Computed values

When neutral hafnium on the indium site in In<sub>2</sub>PdHf<sub>6</sub> (space group P-62m, #189) (supercell of 27 atoms) is calculated with PBEsol, the density of electronic states g(E) within roughly 0.4 eV on either side of the Fermi level is 0.918 states/eV per atom. When Be3HgTeS3 (space group R3m) is calculated with HSE06, the average electron effective mass is 0.24 m_0. When Mn<sub>5</sub>HfO<sub>6</sub> (space group P-6, #174) is calculated with LDA (remark: not the ground state), the density of electronic states g(E) within roughly 0.4 eV on either side of the Fermi level is 0.774 states/eV per atom, the spin polarization P close to the Fermi level is 5.77 % and the maximum atom-resolved spin moment is 4.266 μB. When AlCo<sub>2</sub>Si (space group Fm-3m, #225) is calculated with r²SCAN+rVV10, the density of electronic states g(E) within roughly 0.4 eV on either side of the Fermi level is 0.280 states/eV per atom, the spin polarization P close to the Fermi level is 54.86 % and the maximum atom-resolved spin moment is 0.732 μB. When titanium replacing tantalum (site 2 of 2) in NbTaP<sub>2</sub> (space group C2, #5) (16.7% Ti-doped) is calculated with HSE06, the calculated energy separation between the highest filled and lowest empty states is 0.000 eV. We ran r²SCAN on the (100) facet of Pt<sub>2</sub>FeTa (space group I4/mmm, #139) (3.8 Å thick) and found that its density of electronic states g(E) within roughly 0.2 eV on either side of the Fermi level is 0.872 states/eV per atom and its maximum atom-resolved spin moment is 3.217 μB. We ran OFR2 on silver replacing gold in Au<sub>4</sub>Y (space group C2/m, #12) (on 1 of 24 sublattice sites) (remark: doubtful: it includes the strain energy of another functional's geometry) and found that its energy of substitution is 0.29 eV. We ran PET-OMat-S (machine-learned potential) on silver replacing gold in AuPd (space group R-3m, #166) (on 1 of 16 sublattice sites) and found that its energy of substitution is -0.03 eV. We ran r²SCAN+D3(BJ)-ATM on arsenic replacing selenium in VMo<sub>3</sub>S<sub>6</sub>Se<sub>2</sub> (space group Imm2, #44) (on 1 of 4 sublattice sites) and found that its energy of substitution is 1.66 eV. We ran BEEF-vdW on AlSc<sub>2</sub>Y (space group P4mm, #99) and found that its calculated electronic band gap is 0.00 eV. When Ir<sub>3</sub>Co<sub>5</sub>Ti<sub>8</sub> (space group I4/mmm, #139) is calculated with PBEsol, the calculated electronic band gap is 0.00 eV. When the (110) surface of Ca2MgPAs (space group Cmc21) (12.2 Å film) is calculated with rVV10, the electron affinity χ is 2.61 eV. When Sc<sub>2</sub>Sb (space group P4/nmm, #129) is calculated with r²SCAN, the formation energy per atom is -0.91 eV atom⁻¹. When Fe<sub>7</sub>Ta<sub>6</sub> mu phase is calculated with r²SCAN, the V/N is 14.3 Å³ per atom. When a sheet of zinc tetracyanoborate is calculated with HSE06, the a is 7.448 Å and the thickness excluding van der Waals radii is 9.961 Å. We ran N12 on Br substituting for Se in HgZnSe2 (space group P-4m2) (1 in 16) and found that its calculated energy separation between the highest filled and lowest empty states is 0.000 eV. We ran HSE06 on Br substituting for F in a sheet of CuF3 (1 in 24) (remark: doubtful: two programs disagree under PBEsol) and found that its energy of substitution is 1.62 eV. When the (11-20) facet of lanthanum fluoride sulfide (space group P-6m2, #187) (8.2 Å thick) is calculated with HSE12s, the calculated lowest direct bandgap is 2.994 eV. Experimentally, bulk LaSF (tetragonal, PbFCl type, P4/nmm) has an optical gap of 3.0 eV (diffuse reflectance). When the (110) facet of In<sub>3</sub>Y<sub>2</sub>La (space group P4/mmm, #123) (8.0 Å thick) is calculated with r²SCAN (remark: doubtful: the cells may differ in a second way, such as a distortion that only some of them made, so their differences needn't come from the stated change), the density of electronic states g(E) within roughly 0.2 eV on either side of the Fermi level is 1.053 states/eV per atom. We ran r²SCAN on a neutral La-on-Ba antisite in Ba2LaFe3O9 (space group P-3m1) (45-atom cell, from the pure elements) and found that its formation enthalpy is -2.77 eV. When NiAl<sub>5</sub>Ca<sub>4</sub>O<sub>13</sub> (space group P1, #1) (two solute atoms near each other) is calculated with r²SCAN, the total magnetic moment per cell is 6 μB, the maximum atom-resolved spin moment is 1.966 μB and the binding energy E<sub>b</sub> of the defect pair (negative for attraction) is -0.097 eV. We ran r²SCAN on the (010) facet of ZnBeS<sub>2</sub> (space group Pmn2<sub>1</sub>, #31) (14.5 Å thick) and found that its IP is 6.23 eV. We ran PET-MAD-S 1.6 (machine-learned potential) on BiY<sub>4</sub>Te<sub>3</sub> (space group Cmmm, #65) and found that its V/N is 29.8 Å³ per atom. We ran r²SCAN on a neutral arsenic-site vacancy (site 5 of 5) in Al<sub>3</sub>Ga<sub>3</sub>PAs<sub>5</sub> (space group Pm, #6) (24-atom supercell, referenced to the pure elements) and found that its formation enthalpy is 3.77 eV. When a neutral cadmium-site vacancy in Hg<sub>3</sub>CdS<sub>2</sub>Te<sub>2</sub> (space group R3m, #160) (supercell of 32 atoms) is calculated with r²SCAN, the mean radial displacement of the defect's first coordination shell (positive outward) is -0.313 Å and the maximum host-atom displacement is 0.325 Å. When a neutral S interstitial in Sc5PS4 (space group Immm) (30-atom cell) is calculated with LDA, the density of electronic states g(E) within roughly 0.4 eV on either side of the Fermi level is 0.449 states/eV per atom. We ran HSE06 on a neutral Ba vacancy in BaCu4Se3 (space group Cmcm) (32-atom cell) and found that its calculated maximum bandgap in the neighbourhood of the Fermi energy is 0.968 eV and its calculated energy separation between the highest filled and lowest empty states is 0.000 eV. We ran r²SCAN on copper replacing nickel in NiFe<sub>7</sub> (space group P4/mmm, #123) (on 1 of 4 sublattice sites) and found that its density of electronic states g(E) within roughly 0.4 eV on either side of the Fermi level is 0.810 states/eV per atom, its spin polarization P close to the Fermi level is -64.78 %, its total magnetic moment per cell is 75.43 μB and its maximum atom-resolved spin moment is 2.663 μB. When arsenic replacing selenium (site 3 of 4) in Zn<sub>2</sub>MgSSe<sub>2</sub> (space group Cm, #8) (on 1 of 8 sublattice sites) is calculated with AK13 (remark: doubtful: the moment doesn't fit the electron count, so bands are partly filled on this k-mesh), the total magnetic moment per cell is 0.777 μB and the maximum atom-resolved spin moment is 0.240 μB. We ran HSEsol on CaSrGe (space group F-43m, #216) and found that its calculated electronic band gap is 0.89 eV. We ran HSE06 on Al<sub>5</sub>IrNi<sub>2</sub>Co<sub>2</sub> (space group C2/m, #12) and found that its calculated electronic band gap is 0.00 eV. When the (110) facet of gadolinium pyrogermanate (space group C2/m, #12) (16.6 Å thick) is calculated with HSE06, the electron affinity χ is 2.22 eV.